Task: estimate the PET-OMat-S (machine-learned potential) result for ordered Al$_{0.25}$Ga$_{0.75}$N in Pm-3m.
Answer: energy of mixing from AlN and GaN in the Fm-3m structure 27.77 meV/atom